Simulation summary

When a (001)-cut slab of CuNi (thickness ≈ 8 Å, indexed as {10-11} in the underlying hexagonal cell, Pt substituted for the outermost Cu) is calculated with r2SCAN meta-GGA, the net magnetic moment μ is 0.40 μB/atom.

We ran DFT (PBEsol) on Co replacing Cu (CoCu) in BaCuPS4 (I-4) (1/4 substitution) and found that its calculated HOMO-LUMO gap is 0.000 eV.

When IrPtZnZr (I-4m2) is calculated with DFT (PBEsol), the min. optical phonon freq. at Γ (imag. as negative) is 123.1 cm^-1.

When BiS3Sb2ScTe3 (Pm) is calculated with r2SCAN+D3(BJ), the me* is 0.46 m_e.